Simulation summary

Mg5Zn2O7 (I4/mmm), -2.4% uniaxial strain along [001] by PBE → calculated band gap 2.53 eV
CuHgMnO4 (Cmcm) by PBE+U → net magnetic moment 0.29 μB/atom
In2BP3 (P3m1) by PBEsol → elastic constant C33 194.8 GPa, elastic constant C44 33.67 GPa
Heusler LiAg2Sn (Fm-3m) by RPBE → density of states within about 0.2 eV of the Fermi level 0.246 states/eV per atom, mean Fermi velocity 11.35 10⁵ m/s